1. Os2GaP [P21]: PBE Os-site bond distance averaged over the first neighbor shell 2.407 angstrom